Calculated properties

Q: What does GFN1-xTB (tight binding) give for titanium(IV) oxide (TiO₂) (No. 141)?
A: The relative total energy (P63/mmc phase taken as zero) is -1.56 meV atom⁻¹.

Task: estimate the HSE result for InAl4As4Sb (I-4m2) (at 4 GPa).
Answer: computed direct gap Eg,dir 1.704 eV and median energy of optical transitions 4.961 eV

Task: estimate the GGA-PBEsol result for MgAg₂MnO₄ (No. 10) (-0.75% biaxial strain in the (001) plane).
Answer: net spin moment 0.4 μB/atom

Task: estimate the r2SCAN-L result for CrAu₆In (No. 123) (spins alternating (110) planes).
Answer: average DOS within approximately ±0.4 eV of the Fermi level 0.373 states/eV per atom and largest single-site spin moment (m_max) 3.887 Bohr magnetons

Q: What does SCAN+rVV10 give for SnMoTe₄ (No. 8) (remark: doubtful: it includes the strain energy of another functional's geometry)?
A: The formation energy per atom is 0.0 eV/atom.

Task: estimate the r2SCAN+rVV10 result for A15 V3Sn (Pm-3n).
Answer: average DOS within approximately ±0.2 eV of the Fermi level 1.423 states/eV per atom

Task: estimate the mBEEF result for Ti₂TaV₃C₄ (No. 164) (at 8 GPa).
Answer: average DOS within approximately ±0.2 eV of the Fermi level 0.445 states/eV per atom, spin polarization near the Fermi level 19.01 % and largest single-site spin moment (m_max) 1.062 Bohr magnetons

Task: estimate the DFT-LDA result for Ba3ScO (Pm-3m).
Answer: atomic volume 32 A^3/atom

Q: What does GGA-PBEsol give for LiAlTiSe4 (I-4) (remark: without LO-TO splitting)?
A: The highest phonon wavenumber at q = 0 (without LO–TO splitting) is 353 cm^-1.

Q: What does GGA-PBEsol give for Ru2PdNi3GeSi2 (Amm2) (Amm2 order with 33% unlike pairs)?
A: The formation energy per atom is -0.5 eV/atom.

Task: estimate the LDA (VWN) result for Pd₇In (No. 139) (at 7.5 GPa).
Answer: computed band-gap energy 0.0 eV

Task: estimate the r2SCAN-L result for Rb₂KAs (No. 194) (+1% biaxial strain in the (0001) plane) (remark: doubtful: the gap is so narrow that the bands may be crossed or inverted).
Answer: computed band-gap energy 0.1 eV

Q: What does WC give for CrSnS2 (R-3m) (spins 120° spiral)?
A: The computed band-gap energy is 0.0 eV.

Task: estimate the r²SCAN result for RuRhCo₂Al₄ (No. 139) (-1.5% biaxial strain in the (001) plane).
Answer: average DOS within approximately ±0.2 eV of the Fermi level 0.240 states/eV per atom, strain energy 7.321 meV atom⁻¹ and avg. in-plane stress (+ = tension) -6.468 GPa

Q: What does r²SCAN give for Lu₄AsTe₃ (No. 65) (at 0.5 GPa)?
A: The average DOS within approximately ±0.2 eV of the Fermi level is 0.378 states/eV per atom.

Task: estimate the GGA-PBEsol result for BaMn2F6 (P-31m) (spins parallel).
Answer: atomic volume 16 A^3/atom

Q: What does GGA-PBEsol give for Ba₂PbTe₃ (No. 164)?
A: The electron band mass is 0.24 m_e.

Task: estimate the r²SCAN result for TiAlO₃ (No. 62).
Answer: atomic volume 9 A^3/atom

Task: estimate the RPA@r2SCAN result for BaBe₂ZnB₂O₆F₂ (No. 147).
Answer: formation energy per atom -3.0 eV/atom

Q: What does MN12-L give for CsCdCoH6 (P312)?
A: The computed band-gap energy is 1.4 eV.

Task: estimate the PBEsol+DMFT result for CrOsCo₄Al₂ (No. 166).
Answer: computed band-gap energy 0.0 eV

Task: estimate the rVV10 result for C₁₂H₁₀Cl₂HgN₂O₄ (No. 2) (at 0.5 GPa).
Answer: computed band-gap energy 2.0 eV

Task: estimate the r²SCAN result for YRhZn₄ (No. 216).
Answer: atomic volume 15 A^3/atom

Task: estimate the HSE06+D3(BJ) result for C8H18N2Te4 (C2/m) (at 0.5 GPa).
Answer: computed direct gap Eg,dir 1.373 eV and hole effective mass mh* harmonically averaged over directions 1.858 m_e

Task: estimate the r²SCAN result for CoGe2 (C2/m) (+1% biaxial strain in the (001) plane).
Answer: atomic volume 14 A^3/atom

Task: estimate the HSE result for Mn₅B₆ (No. 65) (spins ferromagnetic) (remark: doubtful).
Answer: formation energy per atom -0.1 eV/atom

Task: estimate the HSE06+D3(BJ) result for C₂H₆Se₆ (No. 14).
Answer: computed direct gap Eg,dir 0.971 eV

Q: What does DD-RSH-CAM give for Si₂H₄O₂SSe (No. 7) (at 3 GPa)?
A: The computed direct gap Eg,dir is 5.616 eV.

Task: estimate the GGA-PBEsol result for La₂ZrSn₂ (No. 71).
Answer: atomic volume 29 A^3/atom

Q: What does v2-sregTM give for TiFeO₃ (No. 166) (on the lattice of TiRuO3)?
A: The net spin moment is 0.5 μB/atom.

Task: estimate the HSE result for PdWS₂Se₂ (No. 164).
Answer: computed band-gap energy 0.0 eV

Task: estimate the HSE result for Ir6GaAl5 (Cmmm).
Answer: average DOS within approximately ±0.4 eV of the Fermi level 0.212 states/eV per atom